Crystal  Case  Functional  Remark  Result
gaseous GeF(OH)2  name: fluorodihydroxogermanium  G0W0@ωB97X-D3(BJ)//ωB97X-D3(BJ)  not checked against measurements  binding energy of occupied level 1 (counted from the highest, with levels of like energy grouped) 9.8 eV; binding energy of occupied level 2 (counted from the highest, with levels of like energy grouped) 12.3 eV; binding energy of occupied level 3 (counted from the highest, with levels of like energy grouped) 12.6 eV; binding energy of occupied level 4 (counted from the highest, with levels of like energy grouped) 13.1 eV; binding energy of occupied level 5 (counted from the highest, with levels of like energy grouped) 13.3 eV; binding energy of occupied level 6 (counted from the highest, with levels of like energy grouped) 13.8 eV
gaseous Al(allyl)Me2  name: (allyl)dimethylaluminium  G0W0@ωB97X-D3(BJ)//ωB97X-D3(BJ)  -  binding energy of occupied level 1 (counted from the highest, with levels of like energy grouped) 8.8 eV
gaseous V(O)Me2  name: dimethyloxovanadium  G0W0@ωB97X-D3(BJ)//ωB97X-D3(BJ)  not checked against measurements  binding energy of occupied level 1 (counted from the highest, with levels of like energy grouped) 8.9 eV; binding energy of occupied level 2 (counted from the highest, with levels of like energy grouped) 9.9 eV; binding energy of occupied level 3 (counted from the highest, with levels of like energy grouped) 10.4 eV; binding energy of occupied level 4 (counted from the highest, with levels of like energy grouped) 10.5 eV; binding energy of occupied level 5 (counted from the highest, with levels of like energy grouped) 12.3 eV; binding energy of occupied level 6 (counted from the highest, with levels of like energy grouped) 12.5 eV
gaseous Ta(NMe2)3  name: tris(dimethylamido)tantalum  G0W0@ωB97X-D3(BJ)//ωB97X-D3(BJ)  not checked against measurements  binding energy of occupied level 1 (counted from the highest, with levels of like energy grouped) 4.9 eV; binding energy of occupied level 2 (counted from the highest, with levels of like energy grouped) 8.2 eV; binding energy of occupied level 3 (counted from the highest, with levels of like energy grouped) 8.8 eV; binding energy of occupied level 4 (counted from the highest, with levels of like energy grouped) 11.4 eV; binding energy of occupied level 5 (counted from the highest, with levels of like energy grouped) 12.0 eV; binding energy of occupied level 6 (counted from the highest, with levels of like energy grouped) 12.9 eV
gaseous Ge(OH)(acac)  name: (acetylacetonato)(hydroxo)germanium  G0W0@ωB97X-D3(BJ)//ωB97X-D3(BJ)  -  binding energy of occupied level 1 (counted from the highest, with levels of like energy grouped) 8.9 eV; binding energy of occupied level 2 (counted from the highest, with levels of like energy grouped) 9.2 eV; binding energy of occupied level 3 (counted from the highest, with levels of like energy grouped) 10.4 eV; binding energy of occupied level 4 (counted from the highest, with levels of like energy grouped) 10.9 eV; binding energy of occupied level 5 (counted from the highest, with levels of like energy grouped) 12.0 eV; binding energy of occupied level 6 (counted from the highest, with levels of like energy grouped) 13.0 eV
gaseous C2H6  name: ethane  G0W0@ωB97X-D3(BJ)//ωB97X-D3(BJ)  -  binding energy of occupied level 1 (counted from the highest, with levels of like energy grouped) 12.8 eV; binding energy of occupied level 2 (counted from the highest, with levels of like energy grouped) 13.2 eV; binding energy of occupied level 3 (counted from the highest, with levels of like energy grouped) 15.5 eV
gaseous Zn(EtCp)2  name: bis(ethylcyclopentadienyl)zinc  G0W0@ωB97X-D3(BJ)//ωB97X-D3(BJ)  -  binding energy of occupied level 1 (counted from the highest, with levels of like energy grouped) 7.5 eV
gaseous Cu(acac)(C2H4)  name: (acetylacetonato)(ethylene)copper  G0W0@ωB97X-D3(BJ)//ωB97X-D3(BJ)  not checked against measurements  binding energy of occupied level 1 (counted from the highest, with levels of like energy grouped) 8.2 eV; binding energy of occupied level 2 (counted from the highest, with levels of like energy grouped) 8.3 eV; binding energy of occupied level 3 (counted from the highest, with levels of like energy grouped) 9.2 eV; binding energy of occupied level 4 (counted from the highest, with levels of like energy grouped) 9.7 eV; binding energy of occupied level 5 (counted from the highest, with levels of like energy grouped) 9.9 eV; binding energy of occupied level 6 (counted from the highest, with levels of like energy grouped) 10.5 eV
gaseous iPrCpH  name: 1-isopropylcyclopentadiene  G0W0@ωB97X-D3(BJ)//ωB97X-D3(BJ)  -  binding energy of occupied level 1 (counted from the highest, with levels of like energy grouped) 8.2 eV; binding energy of occupied level 2 (counted from the highest, with levels of like energy grouped) 10.7 eV; binding energy of occupied level 3 (counted from the highest, with levels of like energy grouped) 11.6 eV; binding energy of occupied level 4 (counted from the highest, with levels of like energy grouped) 11.9 eV; binding energy of occupied level 5 (counted from the highest, with levels of like energy grouped) 12.4 eV; binding energy of occupied level 6 (counted from the highest, with levels of like energy grouped) 13.1 eV
gaseous TeOF4  name: tetrafluorooxotellurium  G0W0@ωB97X-D3(BJ)//ωB97X-D3(BJ)  -  binding energy of occupied level 1 (counted from the highest, with levels of like energy grouped) 13.1 eV
gaseous ZnBr2  name: zinc dibromide  G0W0@ωB97X-D3(BJ)//ωB97X-D3(BJ)  -  binding energy of occupied level 1 (counted from the highest, with levels of like energy grouped) 10.9 eV
gaseous BCl2(NH2)  name: aminodichloroborane  G0W0@ωB97X-D3(BJ)//ωB97X-D3(BJ)  -  binding energy of occupied level 1 (counted from the highest, with levels of like energy grouped) 11.2 eV; binding energy of occupied level 2 (counted from the highest, with levels of like energy grouped) 11.6 eV; binding energy of occupied level 3 (counted from the highest, with levels of like energy grouped) 12.0 eV; binding energy of occupied level 4 (counted from the highest, with levels of like energy grouped) 12.4 eV; binding energy of occupied level 5 (counted from the highest, with levels of like energy grouped) 13.7 eV; binding energy of occupied level 6 (counted from the highest, with levels of like energy grouped) 14.2 eV
gaseous HfF4(NMe3)  name: tetrafluoro(trimethylamine)hafnium  G0W0@ωB97X-D3(BJ)//ωB97X-D3(BJ)  not checked against measurements  binding energy of occupied level 1 (counted from the highest, with levels of like energy grouped) 11.2 eV; binding energy of occupied level 2 (counted from the highest, with levels of like energy grouped) 13.8 eV; binding energy of occupied level 3 (counted from the highest, with levels of like energy grouped) 14.1 eV; binding energy of occupied level 4 (counted from the highest, with levels of like energy grouped) 14.1 eV; binding energy of occupied level 5 (counted from the highest, with levels of like energy grouped) 14.4 eV; binding energy of occupied level 6 (counted from the highest, with levels of like energy grouped) 14.7 eV
gaseous Pd(allyl)(OH)  name: (allyl)(hydroxo)palladium  G0W0@ωB97X-D3(BJ)//ωB97X-D3(BJ)  not checked against measurements  binding energy of occupied level 1 (counted from the highest, with levels of like energy grouped) 8.6 eV; binding energy of occupied level 2 (counted from the highest, with levels of like energy grouped) 9.1 eV; binding energy of occupied level 3 (counted from the highest, with levels of like energy grouped) 9.6 eV; binding energy of occupied level 4 (counted from the highest, with levels of like energy grouped) 10.0 eV; binding energy of occupied level 5 (counted from the highest, with levels of like energy grouped) 10.3 eV; binding energy of occupied level 6 (counted from the highest, with levels of like energy grouped) 11.1 eV
gaseous SrBr  name: strontium monobromide  G0W0@ωB97X-D3(BJ)//ωB97X-D3(BJ)  not checked against measurements  binding energy of occupied level 1 (counted from the highest, with levels of like energy grouped) 5.8 eV; binding energy of occupied level 2 (counted from the highest, with levels of like energy grouped) 9.7 eV; binding energy of occupied level 3 (counted from the highest, with levels of like energy grouped) 10.3 eV; binding energy of occupied level 4 (counted from the highest, with levels of like energy grouped) 22.2 eV
gaseous AlMe2(OSiH3)  name: dimethyl(siloxo)aluminium  G0W0@ωB97X-D3(BJ)//ωB97X-D3(BJ)  -  binding energy of occupied level 1 (counted from the highest, with levels of like energy grouped) 10.3 eV
gaseous V(OH)4  name: tetrahydroxovanadium  G0W0@ωB97X-D3(BJ)//ωB97X-D3(BJ)  not checked against measurements  binding energy of occupied level 1 (counted from the highest, with levels of like energy grouped) 9.0 eV; binding energy of occupied level 2 (counted from the highest, with levels of like energy grouped) 11.3 eV; binding energy of occupied level 3 (counted from the highest, with levels of like energy grouped) 12.1 eV; binding energy of occupied level 4 (counted from the highest, with levels of like energy grouped) 12.5 eV; binding energy of occupied level 5 (counted from the highest, with levels of like energy grouped) 12.7 eV; binding energy of occupied level 6 (counted from the highest, with levels of like energy grouped) 13.1 eV
gaseous Mo(iPrCp)2H  name: hydridobis(isopropylcyclopentadienyl)molybdenum  G0W0@ωB97X-D3(BJ)//ωB97X-D3(BJ)  not checked against measurements  binding energy of occupied level 1 (counted from the highest, with levels of like energy grouped) 5.8 eV; binding energy of occupied level 2 (counted from the highest, with levels of like energy grouped) 6.2 eV; binding energy of occupied level 3 (counted from the highest, with levels of like energy grouped) 6.6 eV; binding energy of occupied level 4 (counted from the highest, with levels of like energy grouped) 8.4 eV; binding energy of occupied level 5 (counted from the highest, with levels of like energy grouped) 8.6 eV; binding energy of occupied level 6 (counted from the highest, with levels of like energy grouped) 9.3 eV
gaseous SiHEt3  name: triethylsilane  G0W0@ωB97X-D3(BJ)//ωB97X-D3(BJ)  -  binding energy of occupied level 1 (counted from the highest, with levels of like energy grouped) 10.3 eV; binding energy of occupied level 2 (counted from the highest, with levels of like energy grouped) 11.1 eV; binding energy of occupied level 3 (counted from the highest, with levels of like energy grouped) 12.4 eV; binding energy of occupied level 4 (counted from the highest, with levels of like energy grouped) 12.7 eV; binding energy of occupied level 5 (counted from the highest, with levels of like energy grouped) 12.9 eV; binding energy of occupied level 6 (counted from the highest, with levels of like energy grouped) 13.3 eV
gaseous SeCl(NiPr2)  name: chloro(diisopropylamido)selenium  G0W0@ωB97X-D3(BJ)//ωB97X-D3(BJ)  -  binding energy of occupied level 1 (counted from the highest, with levels of like energy grouped) 8.6 eV; binding energy of occupied level 2 (counted from the highest, with levels of like energy grouped) 9.1 eV; binding energy of occupied level 3 (counted from the highest, with levels of like energy grouped) 10.8 eV; binding energy of occupied level 4 (counted from the highest, with levels of like energy grouped) 11.6 eV; binding energy of occupied level 5 (counted from the highest, with levels of like energy grouped) 12.2 eV; binding energy of occupied level 6 (counted from the highest, with levels of like energy grouped) 12.5 eV